First-principles data

Calculations on an isolated 2.29 nm thick (110) slab of osmium silicide OsSi (space group Pm-3m) (conduction along [001] at 300 K, 11 atomic planes thick) with PBEsol + non-self-consistent spin-orbit coupling on rescaled r2SCAN geometries (remark: not checked against measurements) yield a ballistic conductance per unit width of 14.7 G₀/nm, an area-specific ballistic conductance G<sub>bal</sub>/A of 0.497 ×10¹⁵ S/m², a ballistic conductance per unit area relative to bulk of 1.40 and a (σ/τ)/(σ/τ)_bulk at equal constant τ of 0.868.
With PBEsol on r2SCAN geometries, we obtain for vacancy-mediated yttrium diffusion in CuAl<sub>2</sub> intermetallic (space group I4/mcm) (substitutional on the Al site, paired with V_Al) (remark: the same calculation in r2SCAN missed its lab check; an upper bound) an extrinsic diffusion activation energy (fixed vacancy concentration) of 0.54 eV.
Calculations on one impact of a neutral 25 eV Ar atom on Si(111) surface with every top-layer atom capped by a single H (impinging normally, impact parameters 1.72 Å (H, 1.5 Å above the top) and 1.72 Å (Si, at the top), slab 0 K, at the peak-force instant for the projectile) with r2SCAN+rVV10 on r2SCAN geometries (remark: not checked against measurements; one trajectory, not a mean) yield a potential energy relative to the slab at rest and the projectile at infinity of 16.51 eV.
Calculations on hydrogen adatom on CH<sub>3</sub>C-precovered iridium (111) (5.0 × 10¹⁴ CH<sub>3</sub>C per cm²) (A = 1.61 nm²) with optB88-vdW//rev-vdW-DF2 (remark: the same calculation in rev-vdW-DF2 missed its lab check on clean surfaces; the clean surface's cell may differ in width) yield a change in adsorption energy relative to the clean surface (positive = weaker binding) of 0.05 eV.
Calculations on the bottom Pt(111) / wurtzite Al<sub>0.67</sub>Sc<sub>0.33</sub>N (0001) / top W(110) capacitor at short circuit (8 cation planes thick, ordered alloy with zigzag chains of the rarer cation, fcc Pt and bcc W strained to fit the film, abrupt single-domain model, at the top electrode) with TASK on r2SCAN+rVV10 geometries (remark: the same calculation in r2SCAN+rVV10 missed its lab check; an electrode reconstructed; includes any change in the interface's bonding) yield a switching-induced shift of the electron injection barrier (P away from minus toward the electrode) of -0.47 eV.
With rev-vdW-DF2//r2SCAN+rVV10, we obtain for the reaction Co* + 2 Cl* + CH3CN(g) → CoCl2(CH3CN)(g) at the added Co atom (originally bonded to 4 Cl) on CoCl<sub>2</sub>(10-14) plus one CoCl<sub>2</sub> unit (cell area 1.49 nm²) (remark: not checked against measurements) a ΔE<sub>overall</sub> per atom removed of 0.29 eV.
With r2SCAN+rVV10, we obtain for the band of the rock of CH3 bonded to N (the 2nd highest in wavenumber of 3 such; 2 modes per cell) at the reacting site after the step O-SiMe3* + ZrCp(NMe2)3 → O-Zr(C5H5)(NMe2)2* + SiMe3(NMe2) (earlier: SiMe3(NMe2) binds at O-H and loses NMe2 as HNMe2) on α-cristobalite SiO2(101) with 4.9 single silanols per nm² (1.6 nm² cell) (remark: such values missed their lab check in r2SCAN+rVV10; the product may have lower forms) an intensity-weighted centroid of the harmonic frequencies of 1157 cm^-1 and a harmonic frequency with H replaced by D of 933 cm^-1.
Calculations on a Zn atom (bonded to 5 O; 3.73 Å from the defect) at an O vacancy (charge 0; the missing O was bonded to 2 Ga and 1 Zn; nearest metals Ga at 1.3 Å, Ga at 1.5 Å, Zn at 2.6 Å, Zn at 3.1 Å and Zn at 3.1 Å) in a-GaZnO (Ga:Zn = 1:5) with r2SCAN (remark: such values missed their lab check; a learned potential made the glass) yield a QCC C_Q for Zn-67 of 28.6 MHz and an asymmetry η<sub>Q</sub> of the quadrupole coupling tensor of 0.20.
With LAK on r2SCAN geometries, we obtain for a Zn atom (bonded to 5 O and 1 H; to 5 O without the defect; 2.25 Å from the defect) at interstitial H (charge -1; as H on metal; nearest metals Zn at 1.6 Å, Zn at 2.2 Å, Zn at 2.7 Å, In at 2.8 Å and Zn at 3.0 Å) in a-InZnO (In:Zn = 2:1) (remark: such values missed their lab check; a learned potential made the glass; usually not the lowest form at this charge; includes a lasting rearrangement of the glass; the sign means little, as η is near 1) a QCC C_Q for Zn-67 of -14.4 MHz.
With HSE06, we obtain for V_Ga near the interface of SiO<sub>2</sub> on the polar faces of Al<sub>0.25</sub>Ga<sub>0.75</sub>N (at 5.8 Å into Al<sub>0.25</sub>Ga<sub>0.75</sub>N off interface 1, the Al<sub>0.25</sub>Ga<sub>0.75</sub>N (0001) metal-polar face bordering SiO<sub>2</sub>, with bonds to 4 N) (remark: one site in one model; a metastable level; the defect moves or rebonds away from this site; includes a wider rearrangement of the stack; not converged with the cell's size; an unsure charge correction; a broken-symmetry spin state; this method missed its lab check) a +3/+1 trap level above the Al<sub>0.25</sub>Ga<sub>0.75</sub>N valence band edge of 1.04 eV.
With r2SCAN+rVV10//rev-vdW-DF2, we obtain for the reaction Pt(CH3)2(CO)2* → Pt(CH2)(CH3)(CO)2* + H* on Si-terminated PtSi(011) (axes b < a < c) precovered with 17.7 Pt per nm² (1.58 nm² cell) (remark: the same calculation in rev-vdW-DF2 missed its lab check on clean surfaces' barriers; an adsorbed state may be short-lived; it may split as it lands; the surface itself rearranges; only an estimate, as no saddle converged) an activation energy from the adsorbed reactant of 0.48 eV.
With rev-vdW-DF2//r2SCAN+rVV10, we obtain for the reaction Ga(NMe2)3* → Ga(NMe2)3(g) at the added Ga atom (originally bonded to 6 F) on GaF<sub>3</sub>(01-12) plus one GaF<sub>3</sub> unit (cell area 2.01 nm²) (remark: not checked against measurements) a ΔE<sub>des</sub> of the etch product of 3.49 eV.
With r2SCAN+rVV10, we obtain for Sb_1 on clean ZrN(100) (remark: the program warned about an electronic state) a nearest-neighbour distance to N at the preferred adsorption site of 2.17 Å, a height h at the preferred adsorption site, above the top atom of the clean surface of 2.00 Å, a net Bader charge at the lowest-energy adsorption site of -0.49 e and a magnitude of the adatom's Hirshfeld magnetic moment (spin only) at the lowest-energy site of 0.00 μ_B.
With r2SCAN+rVV10 with HSE06 band edges, we obtain for Sn<sub>Se</sub> in α-GeSe (space group Pnma) (under the most favourable growth conditions for the dopant, Δμ_Sn = -0.51 eV and Δμ_Se = -0.45 eV relative to the elemental phases) (remark: not checked against measurements) a defect formation energy at the valence band maximum (q = +4) of 1.51 eV, a defect formation energy at the valence band maximum (q = +3) of 1.65 eV, a defect formation energy at the valence band maximum (q = +2) of 1.73 eV and a defect formation energy at the valence band maximum (q = +1) of 2.04 eV.
Calculations on the AbbA BcA-stacked PtSSe/GaS heterobilayer with PtSSe on top (Se-Pt-S from the bottom) (stacking listed bottom to top, anions in uppercase, layers strained to a common in-plane lattice constant) with rev-vdW-DF2 (remark: not checked against measurements; sensitive to the choice of valence shells) yield a distance from the top atomic plane of the lower layer to the bottom atomic plane of the upper layer of 3.124 Å.
With rev-vdW-DF2//r2SCAN+rVV10, we obtain for the reaction HF(g) → F(surface) + 1/2 H2(g) on initially bare Nb(110), after adsorbing 26.1 F per nm² (0.92 nm² cell) (remark: r2SCAN+rVV10 missed its lab check; a rebuilt layer, which a real surface needn't reach) a ΔE<sub>r</sub> averaged over coverage from 0 to this value of -1.47 eV.
Calculations on wurtzite-structure GaN containing 8.33 at.% zinc and 8.33 at.% zirconium relative to total cations ((0001)-oriented film at 0% epitaxial strain, biaxial, one Ga<sub>40</sub>Zn<sub>4</sub>Zr<sub>4</sub>N<sub>48</sub> special quasirandom structure, uniform switching through the hexagonal layered (h-BN-type) phase) with HSE06 on r2SCAN+rVV10 geometries yield a calculated bandgap (at the transition state) of 2.75 eV.
With LAK on r2SCAN geometries, we obtain for the Fd-3m silicon host with selenium impurities at 3.12% occupancy of the Si site (1.5×10²¹ cm⁻³) (periodic dopants in charge state q = 0, undoped lattice parameters from r2SCAN, w/o SOC) (remark: not checked against measurements; its carriers are neither clearly free nor bound; the conduction band edge is ill-defined) a shift of the lowest split CBM level upon doping of -0.389 eV, a spectral weight of the lowest sublevel of the split CBM of 57 %, a change in energy on doping of the second-lowest level arising from the conduction band edge splitting of 0.196 eV and a spectral weight (split conduction band edge, 2nd-lowest level) of 38 %.
Calculations on the gas-phase dissociation Cr(CO)4(SMe2) → Cr(CO)4 + Me2S with r2SCAN-D4//ωB97X-D3(BJ) (remark: not checked against measurements) yield a ΔE<sub>diss</sub>(0 K) of 1.62 eV.
Calculations on (Al, Mo)-codoped t-Hf<sub>0.5</sub>Zr<sub>0.5</sub>O<sub>2</sub> (P42/nmc) with dopants on 12.5% and 6.25% of cation sites, respectively (fully relaxed, single Hf<sub>13</sub>Zr<sub>13</sub>Al<sub>4</sub>Mo<sub>2</sub>O<sub>64</sub> SQS) with r2SCAN+rVV10 (remark: not checked against measurements; the tetragonal cell is distorted, and is tetragonal only on average) yield an orientationally averaged ε<sub>∞</sub> of 4.87.
With DD-r2SCAN, we obtain for Li on Zn's site next to N on O's site in InGaZnO4 (space group P2/m) (with its cations ordered, on the O site with 2 Ga + 2 Zn neighbours at a mean 2.03 Å, net spin 1 μB at charge +1 and 0 μB at charge 0) (remark: one charge is never the lowest (negative U); such values missed their lab check) an E<sub>rel</sub> (q = +1, from the q = 0 geometry) of 1.46 eV, a S<sub>HR</sub> in charge state +1, from the geometry of charge state 0 of 41, an effective vibrational quantum ħΩ at charge +1 along the generalized coordinate Q between charge states +1 and 0 of 32 meV, an E<sub>rel</sub> (q = 0, from the q = +1 geometry) of 1.62 eV, a S<sub>HR</sub> in charge state 0, from the geometry of charge state +1 of 44 and an effective vibrational quantum ħΩ at charge 0 along the generalized coordinate Q between charge states +1 and 0 of 34 meV.
Calculations on a Ga atom (neighbours O at 1.84, 1.89 and 1.90 Å; H at 1.53 Å; nearest metal Zn at 2.83 Å; 1.53 Å from the defect) at an O vacancy holding one H (charge +1; as H on metal; the missing O was bonded to 3 Ga; nearest metals Ga at 1.7 Å, Ga at 2.7 Å, Ga at 2.8 Å, Ga at 3.1 Å and Ga at 3.4 Å) in a-GaZnO (Ga:Zn = 5:1) with r2SCAN (remark: such values missed their lab check; a learned potential made the glass) yield a C_Q (e²qQ/h) of ⁷¹Ga of -29.7 MHz and an asymmetry η<sub>Q</sub> of the quadrupole coupling tensor of 0.47.
With CCSD(T)//ωB97X-D3(BJ), we obtain for the vapor-phase conversion of ScBr<sub>3</sub> to Sc(CH<sub>3</sub>C(O)O)Br<sub>2</sub> by protonolysis with CH<sub>3</sub>C(O)OH (byproduct HBr) (remark: the same calculation in ωB97M-V missed its lab check on transition metals' reaction enthalpies) an enthalpy change of the reaction at 298 K of -76.3 kJ mol⁻¹.
Calculations on the reaction GaCl3(g) → GaCl2* + Cl* (dissociative adsorption) at the two atoms of one dimer (bare As and bare As) on clean c(4×4)β surface of AlAs(001) (middle dimer of its block, 1.28 nm² cell) with rev-vdW-DF2//r2SCAN+rVV10 (remark: r2SCAN+rVV10 missed its lab check on barriers) yield a reaction barrier with respect to the adsorbed initial state of 1.48 eV, an E(TS) − E(separated reactants) of 0.63 eV and a reverse activation energy of 1.26 eV.
With HSE06 ΔSCF on r2SCAN+rVV10 geometries, we obtain for a Si atom (in a molecule with no bond to the surface; bonded to 3 H and N) of intact adsorbed SiH3(NiPr2) on amorphous Al<sub>2</sub>O<sub>3</sub> bearing 7.2 OH groups per square nanometer (at a coverage of 0.90/nm²) (remark: its lab check passed, but had no case like this; one small patch, and a learned potential made the glass; the surface is metastable, as it has a lower form) a Si 2p3/2 BE (vs. E<sub>vac</sub> of the adsorbate-free surface, one-point calibration to experiment) of 106.20 eV.
With r2SCAN on r2SCAN+rVV10 geometries, we obtain for an F atom (bonded to Ta, and to Hf of the surface; F-Ta 2.05 Å, F-surface Hf 2.15 Å) of intact adsorbed TaF5 on amorphous HfO<sub>2</sub> bearing 6.7 OH groups per square nanometer (at a coverage of 0.84/nm²) (remark: one small patch, and a learned potential made the glass) a ground-state Bader charge of F of -0.72 e, a Q<sub>Bader</sub> of F (final state, incl. core-hole charge) of 0.00 e and a Bader electrons gained by the adsorbate upon core-hole creation (overestimates the charge transfer) of 0.20.
With transition-state theory on r2SCAN+rVV10, we obtain for the etch step (*Ge)GeCl3 + HCl(g) → *GeH + GeCl4(g) (HCl breaking the last Ge-Ge back bond) on H/Ge(111) at a coverage of one H on every top-layer Ge atom (in-plane cell area of 1.25 nm²) (remark: this method missed its lab check on barriers) a log10 of the elementary-step rate per free surface site in s⁻¹ from the gas at p = 1 Torr and T = 25 °C of -30.2, a log10 of the elementary-step rate per free surface site in s⁻¹ from the gas at p = 1 Torr and T = 250 °C of -16.1, a log10 of the elementary-step rate per free surface site in s⁻¹ from the gas at p = 1 Torr and T = 600 °C of -8.4, a log10 of the rate constant in s⁻¹ for reaction from the adsorbed state at 25 °C of -24.7 and a log10 of the rate constant in s⁻¹ for reaction from the adsorbed state at 250 °C of -9.2.
Calculations on the Si<sub>Hf</sub>-Y<sub>Hf</sub> complex in HfSiO<sub>4</sub> (space group I4<sub>1</sub>/amd) (charge 0, spin 1/2, about Cs symmetry, nucleus: Hf with 8 O at 2.11 to 2.29 Å, 4.64 Å from the atom with the most spin) with PBEsol on HSE06 geometries (remark: a lower, rearranged state exists; the isotropic part lacks core polarization) yield an isotropic hyperfine coupling constant of ¹⁷⁷Hf of -1.47 MHz and a ¹⁷⁷Hf dipolar HFC A<sub>dip</sub> (A∥ = A<sub>iso</sub> + 2A_dip) of -0.05 MHz.
Calculations on Os on Ga's site in beta-Ga2O3 (space group C2/m) (charge +1, spin 1, on the Ga site with 6 O at a mean 2.00 Å, about Cs symmetry, nucleus: Os with 6 O at 1.96 to 2.06 Å, part of the defect and with the most spin) with HSE06 (remark: transition-metal guests' couplings missed their lab check; much of the isotropic part may be the PAW potential's error; the PAW potential made test molecules' isotropic parts too large; the orbital term is left out, and may be large; the isotropic part lacks core polarization; in a test radical the isotropic part was over 25% off the all-electron value) yield an isotropic part of the ¹⁸⁹Os hyperfine tensor of -343 MHz.
Calculations on Sc in place of one Si atom 0.5 Å below the Si/Ti-terminated C54-TiSi2(131) surface (axes a < b < c, Sc relaxes off the site) with RPBE on rescaled rev-vdW-DF2 geometries (remark: the same calculation in rev-vdW-DF2 missed its lab check on pure metals; a host atom moved far off its site) yield a formation energy of substitutional Sc on the Si site (referenced to the elemental solids) of -0.28 eV and a segregation energy ΔE<sub>seg</sub> referenced to a like site 4.6 Å beneath the surface (negative values favour this site) of -1.37 eV.
Calculations on a Ga atom (bonded to 4 O; 3.37 Å from the defect) at an O vacancy (charge 0; the missing O was bonded to 4 In; nearest metals In at 2.0 Å, In at 2.1 Å, In at 2.5 Å, In at 2.7 Å and Ga at 3.4 Å) in a-InGaZnO (In:Ga:Zn = 4:1:1) with LAK on r2SCAN geometries (remark: such values missed their lab check; a learned potential made the glass) yield a C_Q (e²qQ/h) of ⁷¹Ga of 12.1 MHz.
Calculations on an ordered monolayer of the thiol C2H6S (R-SH → RS* + H*, R = ethyl, H* on a surface anion) on pristine AlN(10-10) with optB88-vdW on rev-vdW-DF2 geometries (remark: not checked against measurements; a small difference, which magnifies errors) yield a differential reaction energy per molecule from 2.59 to 3.24 molecules/nm² (negative = favorable) of -3.3 eV and a differential reaction energy per molecule from 3.24 to 4.32 molecules/nm² (negative = favorable) of -2.9 eV.